DFT results

At the r2SCAN+rVV10 shifted to the HSE06 gap level, PbRb2CsBr5 in Immm shows a refractive index in the long-wavelength limit of 1.80, an ε∞ of 3.25, a 589 nm refractive index of 1.87, a birefringence Δn at long wavelengths of 0.093, a birefringence at 589 nm of 0.142 and a V-number of 14.

At the r2SCAN shifted to the HSE06 gap+SOC level, Bi2YS4Cl in C2/m shows a refractive index in the long-wavelength limit of 2.94, an ε∞ of 8.62, a 589 nm refractive index of 3.34, a birefringence Δn at long wavelengths of 0.187, a birefringence at 589 nm of 0.283 and an optical absorption edge at 1 μm⁻¹ (direct transitions only) of 2.39 eV.

According to r2SCAN+U shifted to the HSE06 gap, Ti3FeBi5O15 in Cm has a refractive index in the long-wavelength limit of 2.34, an ε∞ of 5.48, a 589 nm refractive index of 2.43, a birefringence Δn at long wavelengths of 0.051, a birefringence at 589 nm of 0.064 and a V-number of 22.

At the r2SCAN shifted to the HSE06 gap level, MoNbRbO6 in P3 shows a refractive index in the long-wavelength limit of 1.97, an ε∞ of 3.90, a 589 nm refractive index of 2.03, a birefringence Δn at long wavelengths of 0.243, a birefringence at 589 nm of 0.275 and a V-number of 23.

In the lab, ZnFe2(SO4)4·14H2O (P-1) shows a refractive index of 1.522 (lishizhenite, at 589 nm, least principal value). According to r2SCAN+U+rVV10 shifted to the HSE06 gap, lishizhenite (ZnFe2(SO4)4·14H2O) has a refractive index in the long-wavelength limit of 1.58, an ε∞ of 2.49, a 589 nm refractive index of 1.60, a birefringence Δn at long wavelengths of 0.045, a birefringence at 589 nm of 0.053 and a V-number of 36.

According to r2SCAN+rVV10 shifted to the HSE06 gap, C10H14B2CdCl4N2O4 in P-1 has a refractive index in the long-wavelength limit of 1.76, an ε∞ of 3.09, a 589 nm refractive index of 1.80, a birefringence Δn at long wavelengths of 0.245, a birefringence at 589 nm of 0.269 and a V-number of 28.

At the r2SCAN+rVV10 shifted to the HSE06 gap level, UAc2KS6 in R3 shows a refractive index in the long-wavelength limit of 2.20, an ε∞ of 4.84, a 589 nm refractive index of 2.31, a birefringence Δn at long wavelengths of 0.026, a birefringence at 589 nm of 0.027 and a V-number of 14.

According to r2SCAN shifted to the HSE06 gap, TcRb3H8 in I-42m has a refractive index in the long-wavelength limit of 1.78, an ε∞ of 3.18, a 589 nm refractive index of 1.82, a birefringence Δn at long wavelengths of 0.020, a birefringence at 589 nm of 0.027 and a V-number of 28.

According to r2SCAN+rVV10 shifted to the HSE06 gap, Rb4N2Cl3 in C2/c has a refractive index in the long-wavelength limit of 1.57, an ε∞ of 2.46, a 589 nm refractive index of 1.59, a birefringence Δn at long wavelengths of 0.048, a birefringence at 589 nm of 0.073 and an optical absorption edge at 1 μm⁻¹ (direct transitions only) of 1.90 eV.

According to r2SCAN shifted to the HSE06 gap+SOC, Bi3Ba5F in I4/mcm has a refractive index in the long-wavelength limit of 3.39, an ε∞ of 11.5, a 589 nm refractive index of 3.37, a birefringence Δn at long wavelengths of 0.194, a birefringence at 589 nm of 0.154 and an optical absorption edge at 1 μm⁻¹ (direct transitions only) of 0.69 eV.

According to r2SCAN+U shifted to the HSE06 gap, Ba3CaU2O9 in P-3m1 has a refractive index in the long-wavelength limit of 1.98, an ε∞ of 3.93, a 589 nm refractive index of 2.02, a birefringence Δn at long wavelengths of 0.012, a birefringence at 589 nm of 0.013 and a V-number of 35.

At the r2SCAN shifted to the HSE06 gap level, Na2AuAs in Cmcm shows a refractive index in the long-wavelength limit of 3.51, an ε∞ of 12.3, a 589 nm refractive index of 3.03, a birefringence Δn at long wavelengths of 1.616, a birefringence at 589 nm of 2.421 and an optical absorption edge at 1 μm⁻¹ (direct transitions only) of 1.04 eV.

At the r2SCAN+U shifted to the HSE06 gap level, FeSrPoO6 in C2 shows a refractive index in the long-wavelength limit of 2.21, an ε∞ of 4.88, a 589 nm refractive index of 2.52, a birefringence Δn at long wavelengths of 0.364, a birefringence at 589 nm of 0.600 and an optical absorption edge at 1 μm⁻¹ (direct transitions only) of 1.98 eV.

According to r2SCAN+rVV10 shifted to the HSE06 gap, YCeLiS4 in Imma has a refractive index in the long-wavelength limit of 2.37, an ε∞ of 5.61, a 589 nm refractive index of 2.63, a birefringence Δn at long wavelengths of 0.100, a birefringence at 589 nm of 0.154 and an optical absorption edge at 1 μm⁻¹ (direct transitions only) of 2.45 eV.

At the r2SCAN+rVV10 shifted to the HSE06 gap level, Ba4CeS6 in R-3c shows a refractive index in the long-wavelength limit of 2.26, an ε∞ of 5.12, a 589 nm refractive index of 2.43, a birefringence Δn at long wavelengths of 0.020, a birefringence at 589 nm of 0.018 and an optical absorption edge at 1 μm⁻¹ (direct transitions only) of 2.79 eV.

At the r2SCAN shifted to the HSE06 gap level, Cs3U2O6(PO4) in C2/c shows a refractive index in the long-wavelength limit of 1.75, an ε∞ of 3.07, a 589 nm refractive index of 1.78, a birefringence Δn at long wavelengths of 0.124, a birefringence at 589 nm of 0.137 and a V-number of 36.

At the r2SCAN+U shifted to the HSE06 gap level, Ni2Sr3O5 in Immm shows a refractive index in the long-wavelength limit of 2.10, an ε∞ of 4.40, a 589 nm refractive index of 2.20, a birefringence Δn at long wavelengths of 0.190, a birefringence at 589 nm of 0.260 and an optical absorption edge at 1 μm⁻¹ (direct transitions only) of 2.72 eV.

According to r2SCAN shifted to the HSE06 gap, TlHP2O7 in P21/c has a refractive index in the long-wavelength limit of 1.69, an ε∞ of 2.87, a 589 nm refractive index of 1.72, a birefringence Δn at long wavelengths of 0.054, a birefringence at 589 nm of 0.058 and a V-number of 33.

According to r2SCAN shifted to the HSE06 gap, CuEr2Ge4O12 in P-1 has a refractive index in the long-wavelength limit of 1.74, an ε∞ of 3.02, a 589 nm refractive index of 1.76, a birefringence Δn at long wavelengths of 0.065, a birefringence at 589 nm of 0.070 and a V-number of 57.

According to r2SCAN shifted to the HSE06 gap, Ca3Hf3MoN8 in R-3m has a refractive index in the long-wavelength limit of 2.98, an ε∞ of 8.85, a 589 nm refractive index of 3.74, a birefringence Δn at long wavelengths of 0.400, a birefringence at 589 nm of 0.634 and an optical absorption edge at 1 μm⁻¹ (direct transitions only) of 1.55 eV.

At the r2SCAN shifted to the HSE06 gap level, monoclinic Cu2GeS3 in Cc shows a refractive index in the long-wavelength limit of 3.08, an ε∞ of 9.46, a 589 nm refractive index of 3.48, a birefringence Δn at long wavelengths of 0.116, a birefringence at 589 nm of 0.377 and an optical absorption edge at 1 μm⁻¹ (direct transitions only) of 1.25 eV.

According to r2SCAN+rVV10 shifted to the HSE06 gap, OsY4Cl4 in C2/c has a refractive index in the long-wavelength limit of 2.85, an ε∞ of 8.13, a 589 nm refractive index of 3.53, a birefringence Δn at long wavelengths of 0.128, a birefringence at 589 nm of 0.883 and an optical absorption edge at 1 μm⁻¹ (direct transitions only) of 1.52 eV.

At the r2SCAN shifted to the HSE06 gap+SOC level, Pb3SrF8 in I4/mmm shows a refractive index in the long-wavelength limit of 1.75, an ε∞ of 3.06, a 589 nm refractive index of 1.78, a birefringence Δn at long wavelengths of 0.000, a birefringence at 589 nm of 0.000 and a V-number of 35.

In experiments on PbTe (Fm-3m), the refractive index is 5.73 (extrapolated to infinite wavelength). In experiments on PbTe (NaCl type, Fm-3m), the electronic permittivity is 32.8 (300 K). At the r2SCAN+rVV10 shifted to the HSE06 gap level, PbTe in P63/mmc shows a refractive index in the long-wavelength limit of 4.22, an ε∞ of 17.8, a 589 nm refractive index of 7.05, a birefringence Δn at long wavelengths of 0.502, a birefringence at 589 nm of 2.115 and an optical absorption edge at 1 μm⁻¹ (direct transitions only) of 1.40 eV.

According to r2SCAN+rVV10 shifted to the HSE06 gap, AuRbSe in Pmma has a refractive index in the long-wavelength limit of 2.39, an ε∞ of 5.69, a 589 nm refractive index of 2.86, a birefringence Δn at long wavelengths of 0.763, a birefringence at 589 nm of 1.664 and an optical absorption edge at 1 μm⁻¹ (direct transitions only) of 2.16 eV.

Experimentally, TiMnO3 (pyrophanite) has a refractive index of 2.48 (at 589 nm, anisotropic crystal). Experimentally, TiMnO3 (pyrophanite, R-3) has a size of the birefringence of 0.27 (at 589 nm). According to r2SCAN+U shifted to the HSE06 gap, TiMnO3 in Cmcm has a refractive index in the long-wavelength limit of 1.88, an ε∞ of 3.52, a 589 nm refractive index of 1.93, a birefringence Δn at long wavelengths of 0.160, a birefringence at 589 nm of 0.171 and a V-number of 25.

According to r2SCAN+U shifted to the HSE06 gap, CaV2O4 in C2221 has a refractive index in the long-wavelength limit of 2.24, an ε∞ of 5.01, a 589 nm refractive index of 2.39, a birefringence Δn at long wavelengths of 0.285, a birefringence at 589 nm of 0.473 and a V-number of 7.1.

At the r2SCAN+rVV10 shifted to the HSE06 gap level, C12H13BN8 in P21 shows a refractive index in the long-wavelength limit of 1.73, an ε∞ of 2.99, a 589 nm refractive index of 1.76, a birefringence Δn at long wavelengths of 0.018, a birefringence at 589 nm of 0.019 and a V-number of 34.

According to r2SCAN shifted to the HSE06 gap, TlFePuO6 in P-31c has a refractive index in the long-wavelength limit of 2.53, an ε∞ of 6.41, a 589 nm refractive index of 2.98, a birefringence Δn at long wavelengths of 0.348, a birefringence at 589 nm of 0.752 and an optical absorption edge at 1 μm⁻¹ (direct transitions only) of 2.22 eV.

At the r2SCAN+U shifted to the HSE06 gap level, MnMgF5 in P21/c shows a refractive index in the long-wavelength limit of 1.48, an ε∞ of 2.19, a 589 nm refractive index of 1.49, a birefringence Δn at long wavelengths of 0.080, a birefringence at 589 nm of 0.086 and a V-number of 54.

According to r2SCAN shifted to the HSE06 gap, TcNa3KO5 in C2/m has a refractive index in the long-wavelength limit of 1.88, an ε∞ of 3.54, a 589 nm refractive index of 1.89, a birefringence Δn at long wavelengths of 0.207, a birefringence at 589 nm of 0.312 and an optical absorption edge at 1 μm⁻¹ (direct transitions only) of 1.88 eV.

In the lab, Y2S3 (P21/m) shows a refractive index of 2.61 (at 589 nm). At the r2SCAN+rVV10 shifted to the HSE06 gap level, Y2S3 in C2/c shows a refractive index in the long-wavelength limit of 2.37, an ε∞ of 5.62, a 589 nm refractive index of 2.52, a birefringence Δn at long wavelengths of 0.040, a birefringence at 589 nm of 0.051 and an optical absorption edge at 1 μm⁻¹ (direct transitions only) of 2.95 eV.